DFT results

Hf1 S1 Te1, isolated sheet, bilayer, parallel stacking, S over Te; DFT-r2SCAN; ionization potential: 5.5 eV
Mo1 Se1 Te1, isolated sheet, bilayer, parallel stacking, Te over Mo; DFT-HSE06 (remark: doubtful); ionization potential: 5.9 eV
As1 Sb1 Se2 Te1, isolated sheet; HSE03; calculated Eg: 1.1 eV
Mo1 Nb1 S1 Se1 Te2 (P3m1), 1/1 superlattice; DFT-PBE; calculated Eg: 0.0 eV
Te2 V1, isolated sheet; DFT-PBE; magnetic moment: 0.3 μB/atom
Hf1 O8 Sn2 Zr1 (C222); SevenNet-l3i5+D3(BJ) (machine-learned potential); G_VRH: 39.26 GPa; VRH Young's modulus: 109.2 GPa; maximum zone-centre phonon frequency ω_max of the modelled cell: 787.8 1/cm; VRH Poisson's ratio: 0.391; polycrystalline longitudinal sound velocity: 5.946 km/s; S-wave velocity of the polycrystalline material: 2.518 km/s
Al1 Ga2 In1 Sb4 (Pm), 1/1 superlattice; PET-OMat-S (machine-learned potential); mean atomic volume: 32 A^3/atom
otavite (CdCO3); HSE06@PBE; calculated Eg: 4.7 eV